Simulation summary

Q: What does PBEsol give for Co5 cluster adsorbed on clean RuAl(110) (lowest form found, unreacted with the surface) (remark: the same calculation in r2SCAN+rVV10 missed its lab check; a larger cell may hold a lower, longer shape)?
A: The energy to detach one atom as an isolated adatom is 0.53 eV.

Task: estimate the r2SCAN+rVV10 result for TaCl5 adsorption complex on hydroxylated wz-ZnO(10-10) (3.0 terminal OH/nm², 3.0 bridging OH/nm², 3.0 H2O/nm²) (coverage 0.75 per nm², intact) (remark: not checked against measurements; a bond of the surface opens).
Answer: adsorption energy (negative if bound) -2.58 eV

Task: estimate the transition-state theory with Eckart tunneling on ωB97M-V//ωB97X-D3(BJ) result for the gas-phase proton-transfer reaction WO(OH)3F + H2O → WO(OH)4 + HF (remark: this method missed its lab check on rates).
Answer: log10 of the rate constant in cm³ molecule⁻¹ s⁻¹ (100 °C, high-pressure limit) -16.4, log10 of the rate constant in cm³ molecule⁻¹ s⁻¹ (200 °C, high-pressure limit) -15.8, log10 of the rate constant in cm³ molecule⁻¹ s⁻¹ (300 °C, high-pressure limit) -15.4 and log10 of the rate constant in cm³ molecule⁻¹ s⁻¹ (400 °C, high-pressure limit) -15.1

Q: What does r2SCAN ΔSCF on r2SCAN+rVV10 geometries give for a C atom (in C5CrO5; bonded to O and Cr; C-O 1.15 Å, C-Cr 1.83 Å) of the adsorbed product of the step Cr(CO)6 → Cr(CO)5* + CO on α-cristobalite SiO2 (101) with silanol number α_OH = 4.9 nm⁻² (single silanols) (coverage 0.61 per nm²) (remark: not checked against measurements; the product may have lower forms)?
A: The initial-state part of the C 1s shift (relative to C bonded to O and Cr in gaseous Cr(CO)6) is -0.95 eV.

Task: estimate the PBEsol on r2SCAN+rVV10 geometries result for Al in place of Hf paired with a vacancy of O at the head-to-tail 90° domain wall on (011) in polar orthorhombic (Pca21) HfO2 (a twin that exchanges b and c, by the operation (a,c,b), charge +1, defect at (0.5, 0, 0.5) and (0.25, -0.25, 0.75) of the non-polar parent's cell, 3-fold O site, one defect per 74 Å² of wall, wall moving with oxygen staying in its cation tetrahedron) (remark: not checked against measurements; the periodic cell distorts the wall's potential step; the wall slides freely from some places; only estimated from the clean wall's barrier; uncorrected for its images' field, which can attract the wall).
Answer: highest overall climb for the wall to pass the defect (easier direction) 0.514 eV and highest overall climb for the wall to pass the defect (harder direction) 1.408 eV

Q: What does r2SCAN give for a pair of substitutional ruthenium (replacing copper) and interstitial carbon atoms in tetragonal CuAl2 in #140 (θ phase structure, 96-site supercell, 5.74 Å apart, sharing no host neighbours, C beside 4 Al)?
A: The change in the relaxation volume on pairing is 0.4 Å³, the largest displacement of a host atom is 0.20 Å, the Bader charge of Ru is -3.92 e, the shortest Ru-Cu distance is 2.50 Å, the displacement of Ru off the lattice site is 0.03 Å and the Bader charge of C is -2.63 e.

Task: estimate the r2SCAN result for an In atom (with a share of the trapped electrons; neighbours O at 2.17, 2.17, 2.22 and 2.32 Å; nearest metal Zn at 2.74 Å; 2.77 Å from the defect) at interstitial H (charge -1; as a hydroxyl; nearest metals Zn at 2.4 Å, Zn at 2.5 Å, Zn at 2.7 Å, Zn at 2.8 Å and In at 2.8 Å) in amorphous indium zinc oxide with an atomic In:Zn ratio of 1:5 (remark: such values missed their lab check, which had only other elements; a learned potential made the glass; it may ionize in a larger cell; metals trap two of the electrons, and in HSE06 such forms are almost never as stable as charge +1; includes a lasting rearrangement of the glass).
Answer: quadrupole coupling C_Q of ¹¹⁵In 139 MHz and field-gradient asymmetry η 0.81

Task: estimate the r2SCAN+rVV10 on r2SCAN geometries result for an extra Ni atom in organosilicate glass (SiCOH), CH2 bridge fraction 25% (charge 0, mean over cells' lowest sites) (remark: not checked against measurements; the glass is a bond-switching model).
Answer: solution energy (against bulk Ni) 2.81 eV and solution energy (against a free Ni atom) -2.04 eV

Q: What does TASK on r2SCAN geometries give for In2O3 (Ia-3) doped with rhenium to 9.5×10²⁰ cm⁻³ (3.12% of the indium sites) (periodic array of neutral dopants, site beside 6 O, at the undoped r2SCAN lattice, site symmetry -3, no spin-orbit coupling) (remark: not checked against measurements)?
A: The mean energy of the minority-spin Re d level in the conduction band (above the valence band edge) is 4.77 eV, the bottom of the minority-spin Re d level in the conduction band (above the valence band edge) is 4.61 eV, the top of the minority-spin Re d level in the conduction band (above the valence band edge) is 5.00 eV, the filling of the minority-spin Re d level in the conduction band is 0.0 % and the share on Re of the minority-spin Re d level in the conduction band is 62 %.

Q: What does PBEsol give for Mn at the Σ9 (221)[1-10] symmetric tilt boundary in body-centred cubic Mo (substituting for Mo, 3.36 solute atoms per nm²) (remark: the functionals differ on the solute's moment)?
A: The magnetic moment of the Mn solute is 0.00 μB.

Task: estimate the PBEsol ΔSCF on HSE06 geometries result for a Si atom (bonded to 4 O at 1.60 to 1.63 Å; bonded to the added O; 1.7 Å into the amorphous SiO2 from the SiO2/HfO2 interface nearest the channel's upper face) at interstitial O (charge -2; 3.1 Å into the amorphous SiO2 from the SiO2/HfO2 interface nearest the channel's upper face) in a stack of HfO2 on SiO2/Si(001) (remark: atoms' shifts narrowly missed their lab check; one small model of the interface; includes a wider rearrangement of the stack; atoms move off their sites; the frozen core made Si's shifts 12% too large in test molecules; includes this model's interface dipole).
Answer: core-level Si 2p binding-energy shift (relative to the mean line inside the Si without the defect) 2.58 eV, initial-state part of the Si 2p shift (relative to the mean line inside the Si without the defect) 0.51 eV and final-state (screening) part of the Si 2p shift (relative to the mean line inside the Si without the defect) 2.07 eV

Task: estimate the PBEsol result for the anatase polymorph of TiO2 with substitution of 1 Ti by Ga and 1 O by Cl in every 16 formula units (lowest arrangement found, stress-free) (remark: the same calculation in r2SCAN+rVV10 missed its lab check; the rutile cell can't hold a distortion that may lower it; these methods wrongly put other TiO2 phases below rutile).
Answer: energy relative to the rutile phase -27.0 meV per formula unit

Q: What does rev-vdW-DF2 give for a bilayer of GaSe-type GaInS2 (S-Ga-In-S from the bottom) on ZrS2 in AbC BccB stacking (sites lettered from the bottom, anions in capitals, strained to a common lattice) (remark: not checked against measurements)?
A: The energy relative to AbC AbbA stacking is 18.04 meV per unit cell, the interlayer spacing between the facing atomic planes is 3.085 Å, the electrostatic potential step (vacuum above minus below) is -348.7 mV, the interlayer shear mode of rigid layers is 13.7 cm-1 and the interlayer breathing mode of rigid layers is 33.6 cm-1.

Task: estimate the LAK on r2SCAN geometries result for an In atom (bonded to 5 O and 1 H; to 5 O without the defect; 2.03 Å from the defect) at interstitial H (charge -1; as H on metal; nearest metals In at 1.8 Å, In at 2.0 Å, Ga at 3.2 Å, Zn at 3.3 Å and Ga at 3.5 Å) in amorphous oxide with a metal composition of In:Ga:Zn = 3:1:1 (remark: such values missed their lab check, which had only other elements; a learned potential made the glass; usually not the lowest form at this charge).
Answer: quadrupole coupling C_Q of ¹¹⁵In -107 MHz

Q: What does HSE06-D3(BJ)//r2SCAN+rVV10 give for the reaction Al* + 3 F* + DME(g) → AlF3(DME)(g) (DME = 1,2-dimethoxyethane) at the added Al atom (originally bonded to 5 F) on α-AlF3(01-12) + 1 AlF3 (1.92 nm² cell) (remark: not checked against measurements)?
A: The overall reaction energy per atom removed is 1.62 eV.

Task: estimate the HSE06 on r2SCAN geometries result for a Zn atom (bonded to 5 O at 1.92 to 2.32 Å) in amorphous oxide with a metal composition of In:Ga:Zn = 3:2:1 (defect-free, quenched sample 4) (remark: such values missed their lab check; a learned potential made the glass).
Answer: quadrupole coupling C_Q of ⁶⁷Zn -11.8 MHz